DFT results

PBEsol on HSE06 geometries gives a hafnium substitutional (Hf_C) in diamond (carbon) (charge +1, spin 1/2, about Cs symmetry, nucleus: C with 4 C at 1.51 to 1.55 Å, 2.19 Å from the atom with the most spin, mean of 2 alike) an isotropic HFCC for ¹³C of 4.50 MHz, a dipolar part of the ¹³C hyperfine interaction, (A∥ − A_iso)/2 of 2.17 MHz and an atomic spin population (Voronoi partitioning) of 0.014 electrons.